formula  symmetry  system  method  remark  result
corundum-type gallia(11-20) surface  -  film thickness 10.0 Å  LDA  doubtful: it includes the strain energy of another functional's geometry  surface energy γ 1.98 J/m2
MnCO3 (manganese(II) carbonate)  P2/c  (010) surface, film thickness 14.3 Å  MS-B86bl  not the ground state; doubtful: it includes the strain energy of another functional's geometry  surface energy γ 0.54 J/m2
Ta2Ru  I4/mmm  (001) surface, 4.8 Å film  HSE  -  calculated bandgap 0.00 eV
Cr2Mo3N8W3  P3m1  -  TASK  -  density of states N(E) averaged over approximately E_F ± 0.4 eV 0.480 states/eV per atom